triclinic rubidium hexafluorocobaltate(III) in P-1, triclinic | r2SCAN+U | nearest-neighbour bond length d(Co–F): 1.90 Å | nearest-neighbour bond length d(Rb–F): 2.68 Å
orthorhombic Co$_{2}$MnO$_{6}$ in Cmce, orthorhombic | r2SCAN+U+rVV10 shifted to the HSE06 gap | refractive index n (λ → ∞): 2.72 | high-frequency dielectric constant: 7.38 | n at 589 nm: 3.01 | Δn (long-wavelength limit): 0.647 | birefringence (λ = 589 nm): 0.798 | photon energy at which the direct absorption coefficient reaches 1 μm⁻¹: 2.54 eV
tetragonal Fe$_{2}$CoInN in P4/mmm, tetragonal | DFT-r2SCAN | elastic modulus c$_{11}$: 350 GPa | elastic modulus c$_{12}$: 101 GPa | elastic modulus c$_{13}$: 119 GPa | elastic modulus c$_{33}$: 292 GPa | elastic modulus c$_{44}$: 68.7 GPa | elastic modulus c$_{66}$: 88.1 GPa
trigonal zinc titanium nitride in P3m1, trigonal | DFT-HSE06 | calculated E$_{g}$^dir: 2.49 eV | calculated electronic band gap E$_{g}$ with SOC included: 2.14 eV